First-principles data

Within HSE06 on r²SCAN geometries, an O atom (bonded to 3 In and 1 Ga at 2.06 to 2.30 Å) in amorphous InGaZnO4 of low density (5.24 g/cm³) (defect-free, quenched sample 5) (remark: such values missed their lab check; a learned potential made the glass) is found to have a quadrupole coupling C_Q of ¹⁷O of 2.65 MHz.